formula & symmetry & case & expt. & method & remark & result \\
\hline
wurtzite boron monophosphide & - & (10-10) surface, 5.5 Å thick film & - & PBE & - & ionization potential 5.4 eV \\
magnesia & P4_2/mnm & - & MgO (Fm-3m): formation enthalpy = -601.7 kJ/mol (298 K, coarse-crystalline) & PBEsol+D3(BJ) & doubtful: it includes the strain energy of another functional's geometry & formation enthalpy -2.7 eV atom⁻¹ \\